Simulation summary

r²SCAN run on In6Ga5Sn in C2/m finished: intraband plasma frequency = 7.26 eV, root-mean-square Fermi velocity = 10.7 ×10⁵ m/s, product of resistivity and mean free path = 10.7 ×10⁻¹⁶ Ω m², plasma frequency along the direction where it is lowest = 6.73 eV, plasma frequency along the direction where it is highest = 7.62 eV, ρλ product along the best axis = 9.85 ×10⁻¹⁶ Ω m²
r²SCAN+rVV10 run on Ag2Sb2Sr in I4/mmm finished: intraband plasma frequency = 3.54 eV, root-mean-square Fermi velocity = 5.20 ×10⁵ m/s, product of resistivity and mean free path = 22.6 ×10⁻¹⁶ Ω m², plasma frequency along the direction where it is lowest = 3.40 eV, plasma frequency along the direction where it is highest = 3.79 eV, ρλ product along the best axis = 18.1 ×10⁻¹⁶ Ω m²
r²SCAN run on Ga2Ti3V in P-3m1 finished: intraband plasma frequency = 2.34 eV, root-mean-square Fermi velocity = 2.07 ×10⁵ m/s, product of resistivity and mean free path = 20.5 ×10⁻¹⁶ Ω m², plasma frequency along the direction where it is lowest = 2.05 eV, plasma frequency along the direction where it is highest = 2.84 eV, ρλ product along the best axis = 14.7 ×10⁻¹⁶ Ω m²
r²SCAN run on Tm2Zn17 in R-3m finished: intraband plasma frequency = 4.38 eV, root-mean-square Fermi velocity = 7.44 ×10⁵ m/s, product of resistivity and mean free path = 20.0 ×10⁻¹⁶ Ω m², plasma frequency along the direction where it is lowest = 4.32 eV, plasma frequency along the direction where it is highest = 4.49 eV, ρλ product along the best axis = 19.6 ×10⁻¹⁶ Ω m²
r²SCAN run on Co4La3Si4 in I-43m finished: intraband plasma frequency = 1.98 eV, root-mean-square Fermi velocity = 2.51 ×10⁵ m/s, product of resistivity and mean free path = 33.5 ×10⁻¹⁶ Ω m²
r²SCAN run on Al8Ca3Pd3 in C2/m finished: intraband plasma frequency = 3.36 eV, root-mean-square Fermi velocity = 5.66 ×10⁵ m/s, product of resistivity and mean free path = 26.7 ×10⁻¹⁶ Ω m², plasma frequency along the direction where it is lowest = 2.17 eV, plasma frequency along the direction where it is highest = 4.54 eV, ρλ product along the best axis = 15.0 ×10⁻¹⁶ Ω m²
r²SCAN run on AlCo3Y2 in P6_3/mmc finished: intraband plasma frequency = 2.55 eV, root-mean-square Fermi velocity = 2.67 ×10⁵ m/s, product of resistivity and mean free path = 24.5 ×10⁻¹⁶ Ω m², plasma frequency along the direction where it is lowest = 1.97 eV, plasma frequency along the direction where it is highest = 3.43 eV, ρλ product along the best axis = 16.4 ×10⁻¹⁶ Ω m²
r²SCAN run on B2Fe6P in Immm finished: intraband plasma frequency = 3.40 eV, root-mean-square Fermi velocity = 2.84 ×10⁵ m/s, product of resistivity and mean free path = 15.6 ×10⁻¹⁶ Ω m², plasma frequency along the direction where it is lowest = 3.13 eV, plasma frequency along the direction where it is highest = 3.67 eV, ρλ product along the best axis = 14.8 ×10⁻¹⁶ Ω m²
r²SCAN+rVV10 run on AgAmRaSe3 in Cmcm finished: intraband plasma frequency = 1.34 eV, root-mean-square Fermi velocity = 1.95 ×10⁵ m/s, product of resistivity and mean free path = 57.7 ×10⁻¹⁶ Ω m², plasma frequency along the direction where it is lowest = 0.71 eV, plasma frequency along the direction where it is highest = 1.77 eV, ρλ product along the best axis = 33.7 ×10⁻¹⁶ Ω m²
r²SCAN run on Ga2Rh3Sc in Cmmm finished: intraband plasma frequency = 3.67 eV, root-mean-square Fermi velocity = 4.89 ×10⁵ m/s, product of resistivity and mean free path = 20.2 ×10⁻¹⁶ Ω m², plasma frequency along the direction where it is lowest = 2.99 eV, plasma frequency along the direction where it is highest = 4.31 eV, ρλ product along the best axis = 13.5 ×10⁻¹⁶ Ω m²
r²SCAN run on TiTa2Mn3 in P4/mmm finished: intraband plasma frequency = 4.78 eV, root-mean-square Fermi velocity = 5.13 ×10⁵ m/s, product of resistivity and mean free path = 12.1 ×10⁻¹⁶ Ω m², plasma frequency along the direction where it is lowest = 4.59 eV, plasma frequency along the direction where it is highest = 4.88 eV, ρλ product along the best axis = 11.9 ×10⁻¹⁶ Ω m²
r²SCAN run on AuCu6Sn in P-6m2 finished: intraband plasma frequency = 6.14 eV, root-mean-square Fermi velocity = 7.80 ×10⁵ m/s, product of resistivity and mean free path = 11.3 ×10⁻¹⁶ Ω m², plasma frequency along the direction where it is lowest = 5.52 eV, plasma frequency along the direction where it is highest = 7.23 eV, ρλ product along the best axis = 8.29 ×10⁻¹⁶ Ω m²
r²SCAN+rVV10 run on Ca2RhP in R3m finished: intraband plasma frequency = 4.07 eV, root-mean-square Fermi velocity = 5.42 ×10⁵ m/s, product of resistivity and mean free path = 17.9 ×10⁻¹⁶ Ω m², plasma frequency along the direction where it is lowest = 1.06 eV, plasma frequency along the direction where it is highest = 4.93 eV, ρλ product along the best axis = 12.4 ×10⁻¹⁶ Ω m²
r²SCAN run on Ba4Ge5Zn3 in P-6m2 finished: intraband plasma frequency = 2.97 eV, root-mean-square Fermi velocity = 6.21 ×10⁵ m/s, product of resistivity and mean free path = 36.9 ×10⁻¹⁶ Ω m², plasma frequency along the direction where it is lowest = 0.21 eV, plasma frequency along the direction where it is highest = 3.63 eV, ρλ product along the best axis = 24.7 ×10⁻¹⁶ Ω m²
r²SCAN run on GaHf5Sb3 in P6_3/mcm finished: intraband plasma frequency = 2.27 eV, root-mean-square Fermi velocity = 3.55 ×10⁵ m/s, product of resistivity and mean free path = 37.4 ×10⁻¹⁶ Ω m², plasma frequency along the direction where it is lowest = 2.14 eV, plasma frequency along the direction where it is highest = 2.50 eV, ρλ product along the best axis = 32.9 ×10⁻¹⁶ Ω m²
r²SCAN run on La5Mg3 in P4/mmm finished: intraband plasma frequency = 2.81 eV, root-mean-square Fermi velocity = 3.41 ×10⁵ m/s, product of resistivity and mean free path = 23.5 ×10⁻¹⁶ Ω m², plasma frequency along the direction where it is lowest = 1.72 eV, plasma frequency along the direction where it is highest = 3.22 eV, ρλ product along the best axis = 18.1 ×10⁻¹⁶ Ω m²
r²SCAN run on Li2Sr3Tl in P-3m1 finished: intraband plasma frequency = 2.08 eV, root-mean-square Fermi velocity = 2.90 ×10⁵ m/s, product of resistivity and mean free path = 35.8 ×10⁻¹⁶ Ω m², plasma frequency along the direction where it is lowest = 2.05 eV, plasma frequency along the direction where it is highest = 2.09 eV, ρλ product along the best axis = 34.7 ×10⁻¹⁶ Ω m²
r²SCAN run on As4Ir3La2Pt in P-4m2 finished: intraband plasma frequency = 3.10 eV, root-mean-square Fermi velocity = 4.04 ×10⁵ m/s, product of resistivity and mean free path = 22.3 ×10⁻¹⁶ Ω m², plasma frequency along the direction where it is lowest = 2.77 eV, plasma frequency along the direction where it is highest = 3.25 eV, ρλ product along the best axis = 19.8 ×10⁻¹⁶ Ω m²
r²SCAN run on Ge3MoPd2 in Pmc2_1 finished: intraband plasma frequency = 3.21 eV, root-mean-square Fermi velocity = 4.64 ×10⁵ m/s, product of resistivity and mean free path = 24.3 ×10⁻¹⁶ Ω m², plasma frequency along the direction where it is lowest = 2.21 eV, plasma frequency along the direction where it is highest = 3.82 eV, ρλ product along the best axis = 18.9 ×10⁻¹⁶ Ω m²
r²SCAN run on Ag2Ca2Zn in P4/mbm finished: intraband plasma frequency = 5.32 eV, root-mean-square Fermi velocity = 7.11 ×10⁵ m/s, product of resistivity and mean free path = 13.9 ×10⁻¹⁶ Ω m², plasma frequency along the direction where it is lowest = 5.27 eV, plasma frequency along the direction where it is highest = 5.34 eV, ρλ product along the best axis = 13.9 ×10⁻¹⁶ Ω m²
r²SCAN run on Nb2PdRh2 in C2/m finished: intraband plasma frequency = 4.52 eV, root-mean-square Fermi velocity = 3.88 ×10⁵ m/s, product of resistivity and mean free path = 10.1 ×10⁻¹⁶ Ω m², plasma frequency along the direction where it is lowest = 4.25 eV, plasma frequency along the direction where it is highest = 4.80 eV, ρλ product along the best axis = 8.91 ×10⁻¹⁶ Ω m²
r²SCAN run on InV2 in I4/mmm finished: intraband plasma frequency = 2.76 eV, root-mean-square Fermi velocity = 2.06 ×10⁵ m/s, product of resistivity and mean free path = 13.8 ×10⁻¹⁶ Ω m², plasma frequency along the direction where it is lowest = 1.20 eV, plasma frequency along the direction where it is highest = 3.28 eV, ρλ product along the best axis = 9.92 ×10⁻¹⁶ Ω m²
r²SCAN run on Cu2ScY in P4/mmm finished: intraband plasma frequency = 4.79 eV, root-mean-square Fermi velocity = 5.22 ×10⁵ m/s, product of resistivity and mean free path = 11.6 ×10⁻¹⁶ Ω m², plasma frequency along the direction where it is lowest = 3.99 eV, plasma frequency along the direction where it is highest = 5.14 eV, ρλ product along the best axis = 10.4 ×10⁻¹⁶ Ω m²
r²SCAN run on As2GeS3Y6 in C2/m finished: intraband plasma frequency = 4.20 eV, root-mean-square Fermi velocity = 7.88 ×10⁵ m/s, product of resistivity and mean free path = 22.6 ×10⁻¹⁶ Ω m², plasma frequency along the direction where it is lowest = 4.17 eV, plasma frequency along the direction where it is highest = 4.26 eV, ρλ product along the best axis = 21.7 ×10⁻¹⁶ Ω m²